Relaxed structures from a DFT study of an N vacancy near the interface of Al2O3 on Al0.25Ga0.75N(0001)

They can include metastable forms and reference structures, such as a clean host or a free molecule. Learned potentials proposed many of the starting structures, and made any amorphous part.

A periodic cell (Al142Ga112H8N149O158, charge +2, net moment 1 μB), relaxed in HSE06:
569
Lattice="11.037 11.47 0 -11.92 11.47 0 -0.3357 -0.4538 23.5157" pbc="T T T"
N -8.419 12.37 0.035
N 3.046 12.356 0.017
N 5.131 14.65 0.045
N 2.545 4 0.134
N -0.526 4.793 0.118
N -3.637 5.493 0.071
N 0.796 10.091 0.065
N -3.189 13.871 0.135
N 2.082 15.469 0.113
N -0.979 16.265 0.096
N -4.083 16.972 0.087
N 0.356 21.567 0.065
N 0.36 1.686 0.214
N 4.704 6.287 0.224
N -4.561 8.593 0.188
N 6.916 8.586 0.194
N -0.089 13.153 0.202
N 8.281 13.869 0.159
N 4.266 17.763 0.202
N 1.732 7.081 0.288
N -1.442 7.846 0.327
N -7.535 9.336 0.253
N 3.943 9.329 0.254
N -2.372 10.931 0.328
N 9.111 10.922 0.333
N 6.09 11.633 0.321
N 1.288 18.554 0.277
N -1.889 19.311 0.324
N -5.393 11.63 0.35
Ga -4.577 15.18 0.376
N -6.309 14.64 0.532
Al 4.729 12.931 0.727
Ga -9.739 13.651 0.745
Ga 1.745 13.651 0.717
Ga -1.431 14.483 0.732
Ga 6.902 15.189 0.688
Ga -1.008 3.007 0.757
Ga 4.295 4.496 0.841
Ga 1.214 5.256 0.808
Ga -1.912 5.999 0.807
Ga -4.943 6.76 0.777
Ga -8.919 10.623 0.759
Ga 2.561 10.627 0.756
Ga -0.525 11.337 0.803
Al -6.757 12.882 0.827
Ga 3.876 15.937 0.761
Ga 0.78 16.726 0.79
Ga -2.34 17.471 0.79
Ga -5.396 18.239 0.785
Al 3.043 19.045 0.842
Ga -0.089 19.825 0.843
Ga -0.969 22.813 0.813
Al 3.476 7.585 0.855
Ga 0.348 8.354 0.854
Ga -2.818 9.09 0.894
Ga 8.662 9.098 0.898
Al -5.817 9.821 0.871
Al 5.657 9.84 0.86
Al -3.648 12.189 0.876
Al 7.836 12.191 0.884
N -0.973 2.97 2.711
N -4.964 6.795 2.734
N 6.507 6.784 2.745
N 3.39 7.566 2.743
N 5.649 9.889 2.748
N -8.946 10.652 2.723
N 2.541 10.672 2.72
N -0.54 11.375 2.75
N 4.722 12.864 2.673
N -9.774 13.638 2.721
N 1.707 13.643 2.696
N -1.414 14.446 2.696
N 6.948 15.195 2.688
N 3.866 15.961 2.723
N 0.785 16.77 2.749
N 2.949 19.028 2.731
N 4.264 4.524 2.796
N 1.22 5.307 2.763
N -1.878 6.016 2.763
N 0.384 8.31 2.796
N -2.765 9.092 2.813
N 8.715 9.084 2.816
N -5.823 9.883 2.758
N 10.939 11.367 2.756
N -3.699 12.173 2.763
N 7.791 12.15 2.762
N -6.786 12.797 2.757
N -2.312 17.473 2.755
N -0.058 19.77 2.787
Al 6.052 11.658 3.34
Al 2.999 12.402 3.337
Ga -6.477 14.601 3.327
Ga 5.19 14.665 3.319
Ga 2.107 15.449 3.343
Ga 0.344 1.695 3.364
Ga 2.488 3.979 3.384
Ga -0.55 4.749 3.387
Ga -3.657 5.499 3.358
Ga 4.727 6.306 3.396
Al 1.668 7.048 3.382
Ga -1.418 7.802 3.385
Ga -4.533 8.565 3.411
Ga 6.942 8.607 3.416
Ga -7.621 9.357 3.353
Ga 3.854 9.375 3.354
Ga 0.805 10.114 3.401
Ga -2.306 10.865 3.4
Ga 9.153 10.893 3.396
Al -5.427 11.622 3.381
Al -8.532 12.363 3.379
Ga -0.054 13.155 3.359
Ga -3.065 13.838 3.438
Ga 8.282 13.946 3.356
Ga -0.961 16.219 3.393
Ga -4.048 17.132 3.438
Ga 4.305 17.751 3.351
Al 1.237 18.511 3.372
Ga -1.845 19.297 3.387
Ga 0.351 21.578 3.402
N 6.074 11.647 5.24
N 0.303 1.718 5.319
N -2.702 2.473 5.314
N 2.53 3.972 5.322
N -0.559 4.706 5.344
N -3.673 5.541 5.311
N -6.689 6.313 5.308
N 4.789 6.323 5.335
N 1.659 7.034 5.279
N -1.449 7.837 5.334
N -7.645 9.384 5.302
N 3.833 9.389 5.302
N -10.662 10.122 5.345
N 0.819 10.128 5.344
N -2.31 10.838 5.346
N 9.165 10.835 5.346
N -5.395 11.638 5.265
N -8.532 12.361 5.281
N 2.957 12.368 5.253
N -0.134 13.193 5.31
N -3.134 13.941 5.337
N -6.275 14.681 5.252
N 5.198 14.683 5.277
N 2.098 15.446 5.294
N -0.996 16.175 5.342
N -4.111 17.017 5.333
N 1.217 18.503 5.269
N -1.891 19.302 5.332
N -4.493 8.557 5.359
N 6.982 8.56 5.358
Ga -4.069 3.731 5.919
Ga 4.304 4.515 5.9
Ga -1.883 6.024 5.926
Al -4.953 6.799 5.913
Al 6.513 6.822 5.938
Ga -8.053 7.575 5.918
Ga 3.413 7.593 5.931
Ga 0.34 8.328 5.943
Al -2.748 9.078 5.938
Al 8.73 9.087 5.938
Ga -5.853 9.85 5.927
Ga 5.623 9.875 5.922
Al -8.938 10.619 5.939
Al 2.545 10.635 5.929
Ga 7.838 12.15 5.928
Ga -6.753 12.879 5.911
Ga 4.73 12.9 5.902
Ga 1.658 13.663 5.949
Ga -4.515 15.198 5.921
Ga 3.877 15.975 5.892
Ga -2.294 17.5 5.949
Ga -0.094 19.794 5.943
Ga -0.098 -0.084 5.968
Ga 2.078 2.187 5.968
Al -0.984 2.957 5.952
Ga 1.207 5.258 5.967
Ga -0.53 11.387 5.971
Ga -3.64 12.123 5.959
Al -1.396 14.433 5.972
Ga 0.789 16.724 5.956
N 4.271 4.493 7.831
N -4.947 6.806 7.799
N 6.534 6.808 7.809
N -2.727 9.101 7.83
N 8.751 9.097 7.829
N -8.915 10.602 7.832
N 2.564 10.609 7.827
N 3.827 15.965 7.83
N -0.061 -0.053 7.921
N 2.053 2.226 7.934
N -0.983 2.905 7.861
N -4.043 3.7 7.87
N 1.248 5.228 7.934
N -1.863 6.013 7.865
N -8.048 7.619 7.867
N 3.428 7.625 7.875
N 0.346 8.318 7.888
N -5.895 9.873 7.867
N 5.583 9.876 7.864
N -0.5 11.421 7.923
N -3.634 12.175 7.896
N 7.84 12.175 7.884
N -6.76 12.916 7.851
N 4.716 12.916 7.851
N 1.615 13.698 7.922
N -1.419 14.376 7.865
N -4.483 15.169 7.859
N 0.81 16.696 7.925
N -2.301 17.481 7.872
N -0.095 19.782 7.885
Ga -6.721 6.296 8.418
Ga 4.753 6.301 8.42
Ga -4.517 8.613 8.445
Ga 6.961 8.625 8.449
Ga -6.295 14.704 8.444
Ga 5.184 14.705 8.442
Al -2.733 2.449 8.463
Al 2.568 3.97 8.484
Ga -0.577 4.718 8.511
Ga -3.64 5.522 8.471
Ga 1.674 7.055 8.516
Ga -1.422 7.792 8.511
Al -7.624 9.373 8.473
Al 3.854 9.382 8.475
Ga -10.675 10.093 8.54
Ga 0.81 10.094 8.543
Ga -2.279 10.881 8.514
Ga 9.191 10.888 8.505
Ga -5.422 11.657 8.509
Ga 6.057 11.665 8.505
Ga -8.529 12.388 8.513
Ga 2.955 12.392 8.514
Al -3.168 13.919 8.467
Al 2.133 15.439 8.483
Ga -1.006 16.191 8.517
Ga -4.08 16.994 8.475
Ga 1.239 18.523 8.512
Ga -1.862 19.269 8.514
Al 0.323 1.688 8.55
Al -0.106 13.157 8.552
N -2.703 2.47 10.344
N -6.708 6.278 10.337
N 4.769 6.28 10.332
N -3.139 13.944 10.342
N 2.654 3.981 10.39
N -3.667 5.536 10.418
N -4.538 8.697 10.376
N 6.938 8.699 10.377
N -7.623 9.411 10.365
N 3.853 9.416 10.368
N 9.213 10.884 10.448
N -6.312 14.74 10.371
N 5.163 14.741 10.377
N 2.213 15.449 10.391
N -4.107 17.008 10.415
N 0.301 1.68 10.497
N -0.604 4.699 10.479
N 1.693 7.029 10.485
N -1.416 7.761 10.455
N -10.631 10.043 10.5
N 0.851 10.045 10.506
N -2.261 10.885 10.455
N -5.456 11.675 10.464
N 6.02 11.677 10.464
N -8.551 12.36 10.476
N 2.928 12.363 10.481
N -0.134 13.152 10.497
N -1.039 16.171 10.479
N 1.254 18.499 10.481
N -1.857 19.233 10.453
Ga -4.073 3.716 10.92
Ga 1.233 5.2 10.892
Ga -4.511 15.188 10.914
Ga 0.8 16.671 10.895
Al -1.024 2.932 11.045
Al 4.385 4.563 10.98
Ga -4.973 6.865 10.963
Ga 6.502 6.867 10.96
Ga -7.981 7.595 10.976
Ga 3.495 7.6 10.972
Ga -2.73 9.107 11.006
Ga 8.747 9.109 11.005
Al -5.884 9.904 10.988
Al 5.593 9.911 10.989
Ga -6.795 12.981 11.021
Ga 4.684 12.985 11.03
Al -1.455 14.404 11.042
Al 3.944 16.031 10.991
Ga 2.083 2.229 11.06
Ga 0.34 8.257 11.149
Al -8.926 10.597 11.102
Al 2.554 10.604 11.115
Ga -3.636 12.16 11.058
Ga 7.839 12.16 11.06
Ga 1.648 13.701 11.071
Ga -0.099 19.726 11.147
Ga -1.941 6.011 11.174
Ga -11.981 11.284 11.186
Ga -0.497 11.287 11.192
Ga -2.377 17.485 11.168
H -3.6 12.201 12.597
H 7.878 12.184 12.599
O 1.155 4.991 12.721
O 6.602 7.347 12.723
O -4.873 7.35 12.726
O -6.148 9.903 12.725
O 5.334 9.91 12.728
O -4.573 14.838 12.741
O -7.164 16.239 12.735
O 0.729 16.46 12.723
O -7.599 7.476 12.777
O 3.883 7.479 12.771
O -2.402 8.962 12.826
O -7.174 13.49 12.832
O 4.302 13.491 12.849
O 6.897 14.839 12.752
O 4.297 16.229 12.756
O -2.849 20.426 12.824
O -1.073 2.979 12.87
O -8.892 10.774 12.893
O 2.594 10.793 12.91
O -1.502 14.448 12.864
O 1.877 2.425 12.982
O -2.472 6.115 13.008
O 0.239 7.878 13.049
O -0.236 10.734 12.997
O 1.441 13.896 12.994
O -2.903 17.591 12.996
O -0.196 19.344 13.045
O -0.685 22.189 12.99
Al -3.315 7.65 13.559
Al -6.221 14.854 13.604
Al 5.255 14.853 13.63
Al -3.763 19.115 13.556
Al 0.513 3.56 13.659
Al -6.151 8.293 13.694
Al 5.324 8.296 13.689
Al -3.149 14.314 13.733
Al 0.082 15.031 13.668
Al -2.721 2.853 13.755
Al 4.002 6.036 13.79
Al 0.84 6.374 13.784
Al -7.32 10.731 13.823
Al 4.169 10.739 13.834
Al 3.559 17.508 13.803
Al 0.412 17.846 13.782
Al -0.895 9.197 13.947
Al -1.345 20.652 13.948
Al -8.589 13.624 13.961
Al 2.892 13.627 13.987
Al -10.337 11.141 14.177
Al 1.145 11.155 14.197
O -0.362 5.369 14.605
O 2.417 6.17 14.644
O 8.257 12.749 14.624
O -3.211 12.754 14.623
O -0.789 16.832 14.598
O 6.974 8.567 14.749
O 1.976 17.64 14.659
Al -2.144 5.708 14.792
O -4.507 8.563 14.755
O -6.352 11.861 14.794
O 5.11 11.87 14.82
O -7.772 15.01 14.801
Al -2.563 17.185 14.77
O -6.368 6.782 14.917
O 5.11 6.777 14.912
O -7.235 9.307 14.864
O 4.247 9.307 14.861
O 3.718 14.991 14.853
O -1.885 7.602 14.992
O -8.796 12.135 14.96
O 2.666 12.155 14.999
O -2.878 15.431 15.028
O -2.295 19.079 14.981
O 0.449 0.795 15.061
O -2.443 3.958 15.057
O 0.754 9.646 15.127
O -1.991 10.192 15.119
O 9.484 10.191 15.118
O 0.005 12.265 15.086
O -5.219 14.38 15.062
O 6.264 14.382 15.085
O 0.315 21.116 15.126
Al -1.746 11.912 15.271
Al 9.731 11.912 15.253
O 0.84 3.353 15.393
Al -4.859 12.557 15.418
Al 6.611 12.556 15.435
O 0.397 14.817 15.407
O -3.949 5.852 15.54
O -4.366 17.346 15.483
Al -3.462 9.539 15.836
Al 8.011 9.547 15.838
Al -4.962 7.239 16.008
Al 6.521 7.24 15.99
Al -4.392 15.625 16.123
Al -3.969 4.139 16.187
Al -0.119 4.745 16.329
Al -7.382 12.204 16.312
Al -0.551 16.208 16.324
Al 2.363 6.348 16.411
O -4.192 11.014 16.4
O 7.28 11.014 16.411
Al 4.08 12.223 16.356
Al 1.919 17.813 16.429
Al 0.536 1.934 16.529
Al -7.446 9.023 16.549
Al 4.034 9.032 16.548
Al -7.566 15.334 16.531
Al 0.104 13.397 16.567
Al 3.918 15.322 16.595
O -8.962 8.097 16.743
O 2.522 8.097 16.735
O -1.161 1.282 16.778
O -1.723 5.695 16.833
Al 0.993 9.107 16.775
O -1.617 12.745 16.799
O -2.165 17.164 16.809
Al 0.557 20.583 16.774
O 0.757 6.128 16.884
Al -1.834 7.474 16.905
O 0.308 17.596 16.892
Al -2.261 18.949 16.889
O -3.489 8.178 16.985
O -5.766 12.804 17.017
O 5.717 12.808 17.037
O -8.108 13.728 17.042
O -3.92 19.641 16.971
O 3.375 13.729 17.145
O -5.983 15.946 17.114
O -6.166 7.949 17.224
O 5.323 7.958 17.214
O 5.495 15.882 17.238
O 3.275 5.098 17.274
O -0.667 8.77 17.306
O -7.527 10.662 17.29
O 3.958 10.659 17.301
O 2.835 16.58 17.299
O -1.102 20.247 17.308
O -0.195 3.408 17.554
O -0.663 14.883 17.556
O -3.444 15.186 17.648
O -2.977 3.704 17.673
Al -4.757 11.753 17.912
Al 6.728 11.761 17.931
Al -2.324 13.864 17.949
Al -1.86 2.384 17.953
O -10.392 12.783 17.974
O 1.052 12.811 18.026
O -9.904 9.813 18.371
O 1.566 9.804 18.364
Al -2.821 16.726 18.528
Al -2.399 5.248 18.562
Al -8.81 13.646 18.635
O -3.461 12.593 18.665
O 8.056 12.575 18.653
Al 2.825 13.707 18.823
O -1.751 7.121 18.877
Al -6.414 7.587 18.944
Al 5.068 7.61 18.933
Al -6.022 16.096 18.889
O -2.189 18.575 18.859
Al -1.204 9.199 18.977
Al -1.638 20.681 18.975
O -5.582 10.72 19.086
O 5.905 10.712 19.092
Al -10.4 11.374 19.122
Al 1.076 11.382 19.107
Al 5.448 16.018 19.055
O 2.107 3.576 19.194
Al 2.935 5.215 19.211
O -2.802 10.027 19.214
O 8.689 10.018 19.232
Al -7.403 10.578 19.198
Al 4.084 10.575 19.21
O -0.637 10.917 19.19
O 1.661 15.064 19.227
Al 2.486 16.691 19.244
O -1.07 22.397 19.198
Al 0.269 3.38 19.342
O 4.661 5.938 19.262
O -7.736 8.74 19.272
O 3.741 8.738 19.273
Al -0.165 14.815 19.331
O 4.207 17.395 19.313
O 1.692 6.557 19.363
O -7.097 14.718 19.352
O 1.243 18.037 19.368
O -0.907 2.061 19.483
O -0.835 4.844 19.508
Al 1.944 8.366 19.525
Al -2.085 11.853 19.541
O -8.522 12.034 19.466
O 2.953 11.994 19.475
O -1.393 13.536 19.488
O 4.342 14.669 19.538
O -1.287 16.302 19.516
O -4.415 16.609 19.531
Al 1.504 19.838 19.529
O -3.95 5.119 19.581
Al 9.405 11.865 19.574
Al -0.181 6.576 19.696
Al -4.38 9.611 19.723
Al 7.108 9.615 19.734
Al -0.621 18.045 19.688
O -4.992 8.02 19.811
O 6.484 8.025 19.819
O 0.12 8.428 19.962
O -0.325 19.904 19.959
O 1.139 11.12 21.023
O -10.316 11.15 21.031
O 3.071 5.021 21.146
Al -6.724 14.376 21.053
O 0.573 3.538 21.224
O -7.492 10.547 21.186
O 3.982 10.528 21.195
O 6.269 13.477 21.23
O 0.093 14.982 21.219
O 2.595 16.511 21.177
O -9.433 8.605 21.346
O 2.044 8.581 21.349
O -2.658 11.991 21.276
O 8.847 12 21.298
O -5.257 13.536 21.349
O 2.959 13.669 21.429
Al 4.779 14.328 21.419
O 5.346 16.151 21.428
Al -4.35 16.527 21.426
O -2.541 3.765 21.482
Al -3.893 5.042 21.514
O -0.662 6.287 21.464
O -4.259 9.68 21.497
O 7.233 9.671 21.508
Al 2.739 11.842 21.544
O -8.396 13.718 21.466
O -3.018 15.242 21.454
O -6.149 16.115 21.452
O -1.116 17.761 21.454
O -3.469 6.842 21.61
O 4.816 7.542 21.611
O -6.663 7.563 21.604
O -1.466 9.194 21.625
Al 0.471 9.514 21.624
Al -8.704 11.868 21.561
O -3.919 18.299 21.605
O -1.901 20.667 21.632
Al 0.034 21 21.629
Al -0.882 4.464 21.715
Al -3.576 13.499 21.722
Al 1.793 15.022 21.738
Al -1.337 15.939 21.673
Al 2.267 3.561 21.765
Al -4.862 7.99 21.752
Al 6.611 7.994 21.756
Al 7.885 13.512 21.779
Al 4.021 17.284 21.846
Al 4.459 5.804 21.872
Al -7.808 8.932 21.896
Al 3.663 8.92 21.899
Al -1.857 7.454 22.013
Al -2.743 10.386 22.02
Al 8.744 10.397 22.028
Al -2.301 18.931 22.008
H 0.021 1.211 22.71
H -0.421 12.677 22.698
H 1.361 6.657 22.785
H -5.734 11.166 22.841
H 5.782 11.162 22.813
H 0.927 18.124 22.773
